Relaxed structures from a DFT study of (benzene)(1,3-cyclohexadiene)ruthenium adsorbed on bare W(110)

They can include metastable forms and reference structures, such as a clean host or a free molecule. Learned potentials proposed many of the starting structures, and made any amorphous part.

A slab (C12H14RuW64), relaxed in r2SCAN+rVV10 with the first 32 atoms held:
91
Lattice="10.9511 0 0 -3.6504 10.3248 0 0 0 28" pbc="T T F"
W 0.913 1.291 5
W 3.65 1.291 5
W 6.388 1.291 5
W 9.126 1.291 5
W 0 3.872 5
W 2.738 3.872 5
W 5.476 3.872 5
W 8.213 3.872 5
W -0.913 6.453 5
W 1.825 6.453 5
W 4.563 6.453 5
W 7.301 6.453 5
W -1.825 9.034 5
W 0.913 9.034 5
W 3.65 9.034 5
W 6.388 9.034 5
W 0 0 7.235
W 2.738 0 7.235
W 5.476 0 7.235
W 8.213 0 7.235
W -0.913 2.581 7.235
W 1.825 2.581 7.235
W 4.563 2.581 7.235
W 7.301 2.581 7.235
W -1.825 5.162 7.235
W 0.913 5.162 7.235
W 3.65 5.162 7.235
W 6.388 5.162 7.235
W -2.738 7.744 7.235
W 0 7.744 7.235
W 2.738 7.744 7.235
W 5.476 7.744 7.235
W 4.553 6.437 9.444
W 0.942 1.292 9.46
W 3.67 1.289 9.463
W 6.409 1.274 9.489
W 9.146 1.292 9.489
W 0 3.871 9.481
W 2.737 3.869 9.477
W 5.477 3.87 9.468
W 8.22 3.876 9.466
W -0.926 6.447 9.466
W 1.811 6.455 9.485
W 7.291 6.451 9.466
W -1.819 9.038 9.503
W 3.655 9.027 9.48
W 6.384 9.039 9.491
W 0.906 9.058 9.473
W -0.863 2.596 11.645
W 1.828 2.58 11.628
W 4.557 2.556 11.614
W 7.287 2.598 11.628
W 0.949 5.138 11.646
W 3.657 5.133 11.638
W 6.371 5.141 11.611
W -1.807 5.185 11.647
W 2.752 7.684 11.589
W 5.438 7.677 11.635
W 0.02 0.007 11.724
W 0.009 7.727 11.731
W 8.173 7.699 11.681
W 1.867 10.312 11.665
W -0.927 10.317 11.769
W 4.533 10.317 11.785
C -1.527 7.09 13.536
C 7.922 1.58 13.572
Ru 6.51 9.078 13.553
H 7.092 2.353 13.651
C 7.301 0.254 13.779
H 10.078 2.017 13.793
H -1.568 6.015 13.829
C -0.134 9.135 13.777
C -0.192 7.675 13.852
C -1.353 9.959 13.977
H 6.232 0.274 14.051
C -2.681 7.86 14.154
H 0.792 9.554 14.163
C 9.128 2.01 14.397
C 4.505 9.569 14.422
H 2.505 0.581 14.473
H 0.471 7.145 14.527
H 4.044 8.594 14.566
C -2.492 9.217 14.569
H 8.982 3.041 14.73
H 7.642 7.213 14.772
C 5.589 9.958 15.279
C 9.414 1.096 15.59
H -2.731 9.479 15.598
H 10.416 1.3 15.979
H 5.806 9.29 16.114
H 8.709 1.367 16.391

A slab (C12H14RuW64), relaxed in r2SCAN+rVV10 with the first 32 atoms held:
91
Lattice="10.9511 0 0 -3.6504 10.3248 0 0 0 28" pbc="T T F"
W 0.913 1.291 5
W 3.65 1.291 5
W 6.388 1.291 5
W 9.126 1.291 5
W 0 3.872 5
W 2.738 3.872 5
W 5.476 3.872 5
W 8.213 3.872 5
W -0.913 6.453 5
W 1.825 6.453 5
W 4.563 6.453 5
W 7.301 6.453 5
W -1.825 9.034 5
W 0.913 9.034 5
W 3.65 9.034 5
W 6.388 9.034 5
W 0 0 7.235
W 2.738 0 7.235
W 5.476 0 7.235
W 8.213 0 7.235
W -0.913 2.581 7.235
W 1.825 2.581 7.235
W 4.563 2.581 7.235
W 7.301 2.581 7.235
W -1.825 5.162 7.235
W 0.913 5.162 7.235
W 3.65 5.162 7.235
W 6.388 5.162 7.235
W -2.738 7.744 7.235
W 0 7.744 7.235
W 2.738 7.744 7.235
W 5.476 7.744 7.235
W -0.009 3.859 9.446
W 0.907 1.286 9.472
W 3.648 1.286 9.471
W 6.373 1.298 9.49
W 9.107 1.304 9.487
W 2.721 3.851 9.452
W 5.476 3.869 9.511
W 8.205 3.887 9.485
W -0.903 6.43 9.47
W 1.825 6.447 9.494
W 4.568 6.453 9.483
W 7.293 6.467 9.473
W -1.81 9.028 9.483
W 0.932 9.034 9.465
W 3.663 9.035 9.464
W 6.397 9.05 9.454
W 2.7 0.009 11.623
W 8.231 0.013 11.612
W 10.946 0.008 11.638
W -0.913 2.596 11.612
W 1.802 2.563 11.599
W -1.812 5.189 11.595
W 8.192 7.778 11.61
W 1.815 10.27 11.623
W 4.552 2.538 11.733
W 0.941 5.146 11.744
W 3.637 5.121 11.671
W 6.414 5.201 11.748
W -0.006 7.747 11.733
W 2.781 7.769 11.688
W 5.5 7.796 11.652
W 7.257 2.634 11.76
H 3.834 3.055 13.547
Ru 4.395 6.246 13.548
C 1.51 8.332 13.552
C 6.061 2.627 13.736
C 6.866 3.868 13.718
C 0.098 6.288 13.75
C 0.169 7.748 13.852
H 1.553 9.396 13.861
C 1.31 5.46 13.962
H 7.865 3.764 14.139
H -0.849 5.866 14.095
C 2.675 7.549 14.144
H 6.587 1.768 14.155
C 6.237 5.144 14.226
C 4.654 2.691 14.283
H 1.089 4.516 14.456
H 6.979 5.899 14.472
H -0.499 8.271 14.527
H 4.321 1.699 14.589
C 2.461 6.191 14.557
H 3.288 8.185 14.785
C 5.106 5.042 15.129
C 4.527 3.689 15.435
H 2.659 5.952 15.601
H 3.477 3.767 15.733
H 5.158 5.696 16.003
H 5.063 3.252 16.291

A slab (C12H14RuW64), relaxed in rev-vdW-DF2 with the first 32 atoms held:
91
Lattice="10.9873 0 0 -3.6624 10.3589 0 0 0 28.0924" pbc="T T F"
W 0.916 1.295 5.016
W 3.662 1.295 5.016
W 6.409 1.295 5.016
W 9.156 1.295 5.016
W 0 3.885 5.016
W 2.747 3.885 5.016
W 5.494 3.885 5.016
W 8.24 3.885 5.016
W -0.916 6.474 5.016
W 1.831 6.474 5.016
W 4.578 6.474 5.016
W 7.325 6.474 5.016
W -1.831 9.064 5.016
W 0.916 9.064 5.016
W 3.662 9.064 5.016
W 6.409 9.064 5.016
W 0 0 7.259
W 2.747 0 7.259
W 5.494 0 7.259
W 8.24 0 7.259
W -0.916 2.59 7.259
W 1.831 2.59 7.259
W 4.578 2.59 7.259
W 7.325 2.59 7.259
W -1.831 5.179 7.259
W 0.916 5.179 7.259
W 3.662 5.179 7.259
W 6.409 5.179 7.259
W -2.747 7.77 7.259
W 0 7.77 7.259
W 2.747 7.77 7.259
W 5.494 7.77 7.259
W 0.949 1.294 9.487
W 3.681 1.292 9.492
W 6.433 1.279 9.517
W 9.177 1.295 9.514
W 0 3.883 9.508
W 2.746 3.881 9.507
W 5.496 3.881 9.498
W 8.247 3.892 9.493
W -0.93 6.47 9.495
W 1.815 6.478 9.514
W 4.568 6.458 9.472
W 7.313 6.474 9.497
W -1.825 9.068 9.53
W 0.907 9.088 9.499
W 3.667 9.056 9.509
W 6.405 9.069 9.523
W 6.391 5.154 11.649
W 2.755 7.709 11.624
W -0.858 2.609 11.664
W 1.841 2.59 11.664
W 4.574 2.565 11.65
W 7.313 2.604 11.665
W 3.667 5.15 11.674
W -1.815 5.198 11.679
W 0.949 5.155 11.679
W 5.45 7.696 11.667
W 8.199 7.728 11.72
W 1.876 10.347 11.694
W 0.02 0.012 11.753
W 0.011 7.755 11.762
W -0.935 10.346 11.798
W 4.556 10.355 11.819
C 7.916 1.557 13.621
C -1.546 7.118 13.593
Ru 6.507 9.099 13.588
H 7.076 2.333 13.694
C 7.295 0.225 13.81
C -0.156 9.17 13.834
H 10.07 1.994 13.857
H -1.585 6.034 13.879
C -0.21 7.709 13.899
C -1.377 9.992 14.023
H 6.213 0.235 14.067
C -2.705 7.883 14.205
H 0.776 9.599 14.215
H 2.486 0.594 14.512
C 9.115 1.981 14.465
C 4.484 9.566 14.455
H 0.472 7.172 14.563
H 4.021 8.581 14.583
C -2.524 9.25 14.609
H 8.966 3.018 14.805
H 7.647 7.232 14.825
C 5.559 9.951 15.33
H -2.776 9.526 15.639
C 9.388 1.057 15.657
H 10.392 1.262 16.064
H 5.778 9.269 16.163
H 8.668 1.319 16.46

A slab (C12H14RuW64), relaxed in vdW-DF2 with the first 32 atoms held:
91
Lattice="11.2424 0 0 -3.7475 10.5994 0 0 0 28.7448" pbc="T T F"
W 0.937 1.325 5.133
W 3.747 1.325 5.133
W 6.558 1.325 5.133
W 9.369 1.325 5.133
W 0 3.975 5.133
W 2.811 3.975 5.133
W 5.622 3.975 5.133
W 8.431 3.975 5.133
W -0.937 6.625 5.133
W 1.873 6.625 5.133
W 4.684 6.625 5.133
W 7.495 6.625 5.133
W -1.874 9.274 5.133
W 0.937 9.274 5.133
W 3.747 9.274 5.133
W 6.558 9.274 5.133
W 0 0 7.428
W 2.811 0 7.428
W 5.622 0 7.428
W 8.431 0 7.428
W -0.937 2.65 7.428
W 1.873 2.65 7.428
W 4.684 2.65 7.428
W 7.495 2.65 7.428
W -1.874 5.299 7.428
W 0.937 5.299 7.428
W 3.747 5.299 7.428
W 6.558 5.299 7.428
W -2.811 7.95 7.428
W 0 7.95 7.428
W 2.811 7.95 7.428
W 5.622 7.95 7.428
W 0.976 1.323 9.699
W 3.763 1.326 9.715
W 6.585 1.31 9.741
W 9.389 1.325 9.735
W 0.004 3.973 9.72
W 2.814 3.976 9.726
W 5.629 3.971 9.724
W 8.428 3.981 9.719
W -0.953 6.619 9.715
W 1.851 6.634 9.74
W 4.675 6.608 9.698
W 7.476 6.633 9.728
W 0.913 9.29 9.738
W 3.759 9.263 9.735
W -1.872 9.277 9.762
W 6.548 9.278 9.759
W 4.69 2.642 11.918
W -0.866 2.678 11.904
W 1.892 2.662 11.924
W 0.943 5.288 11.946
W 3.746 5.279 11.944
W 6.547 5.282 11.927
W 9.37 5.279 11.913
W 2.818 7.896 11.888
W 1.897 10.586 11.928
W 0.017 0.018 12.008
W 7.489 2.645 11.966
W 5.6 7.898 11.981
W 8.431 7.898 12.028
W 2.807 0.031 12.058
W 8.39 0.01 12.13
W -0.03 7.918 12.091
Ru 6.667 9.322 13.885
C 8.074 1.553 14.081
H 7.256 2.309 14.137
C 7.507 0.206 14.258
H 10.213 2.03 14.332
C -1.555 7.54 14.299
H 6.43 0.159 14.43
C -0.168 8.063 14.357
C -0.033 9.499 14.378
H -1.642 6.482 14.526
C -1.171 10.369 14.533
H 0.946 9.902 14.594
H 2.787 0.785 14.846
H 0.604 7.47 14.836
C 9.29 1.98 14.936
C -2.58 8.378 14.954
H 4.127 8.802 15.039
C 4.564 9.792 14.954
C -2.371 9.75 15.105
H 9.119 2.996 15.303
H 7.921 7.857 15.557
C 5.653 10.153 15.782
H -2.927 10.324 15.831
C 9.573 1.03 16.128
H 10.572 1.234 16.524
H 5.944 9.449 16.559
H 8.868 1.269 16.939
